Simulation summary

Calculations on Sr5Ti4O13 (Ruddlesden-Popper) ((001) film at -2% biaxial strain, space group Ccce, the ideal Ruddlesden-Popper cell's axes a ≤ b) with PBEsol on r2SCAN+rVV10 geometries (remark: not checked against measurements) yield a mean O Born charge Z* parallel to a of -3.21 e, a bb component of the Born effective charge tensor averaged over O sites of -3.21 e and a Born effective charge along c averaged over all O ions of -2.90 e.
With PBEsol on r2SCAN+rVV10 geometries, we obtain for the perovskite compound CdZrO3 (equilibrium R3c lattice, pseudocubic axes a, b, c from shortest to longest) (remark: not checked against measurements) a mean O Born charge Z* parallel to a of -2.76 e, a bb component of the Born effective charge tensor averaged over O sites of -2.76 e and a Born effective charge along c averaged over all O ions of -2.76 e.
With PBEsol on r2SCAN+rVV10 geometries, we obtain for NaCl-type MgO with 4 Be substituted for Mg per 16 formula units (one quasi-random cell, (111) film clamped to the lattice of TiN, space group P1, pseudocubic axes a ≤ b ≤ c) (remark: not checked against measurements; for one orientation of the dopants) a mean O Born charge Z* parallel to a of -1.94 e, a bb component of the Born effective charge tensor averaged over O sites of -1.95 e and a Born effective charge along c averaged over all O ions of -1.94 e.
With PBEsol on r2SCAN+rVV10 geometries, we obtain for a (111) superlattice of perovskite SrTiO3 and CaHfO3 (3 and 1 cation planes in turn, stress-free, space group R3, pseudocubic axes a ≤ b ≤ c) (remark: not checked against measurements) a mean O Born charge Z* parallel to a of -3.01 e, a bb component of the Born effective charge tensor averaged over O sites of -3.01 e and a Born effective charge along c averaged over all O ions of -3.01 e.
With PBEsol on r2SCAN+rVV10 geometries, we obtain for the Ruddlesden-Popper phase Sr4Ti3O10 with 2 La-for-Sr and 2 Al-for-Ti substitutions per 2 formula units (lowest arrangement found, stress-free, space group C2, the ideal Ruddlesden-Popper cell's axes a ≤ b) (remark: not checked against measurements) a mean O Born charge Z* parallel to a of -2.81 e, a bb component of the Born effective charge tensor averaged over O sites of -2.81 e and a Born effective charge along c averaged over all O ions of -2.65 e.
Calculations on a superlattice of alternating (111) layers of perovskite SrTiO3 and BaZrO3 (3 and 1 cation planes in turn, stress-free, space group R3, pseudocubic axes a ≤ b ≤ c) with PBEsol on r2SCAN+rVV10 geometries (remark: not checked against measurements) yield a mean O Born charge Z* parallel to a of -3.17 e, a bb component of the Born effective charge tensor averaged over O sites of -3.17 e and a Born effective charge along c averaged over all O ions of -3.17 e.
With PBEsol on r2SCAN+rVV10 geometries, we obtain for Sr3Ti2O7 (Ruddlesden-Popper) ((001) film at -3% biaxial strain, space group Ccce, the ideal Ruddlesden-Popper cell's axes a ≤ b) (remark: not checked against measurements) a mean O Born charge Z* parallel to a of -3.14 e, a bb component of the Born effective charge tensor averaged over O sites of -3.14 e and a Born effective charge along c averaged over all O ions of -2.71 e.
Calculations on Ruddlesden-Popper Ca4Hf3O10 (stress-free, space group P21/c, the ideal Ruddlesden-Popper cell's axes a ≤ b) with PBEsol on r2SCAN+rVV10 geometries (remark: not checked against measurements; the Ruddlesden-Popper cell can't hold tilts that may lower it) yield a mean O Born charge Z* parallel to a of -2.62 e, a bb component of the Born effective charge tensor averaged over O sites of -2.62 e and a Born effective charge along c averaged over all O ions of -2.56 e.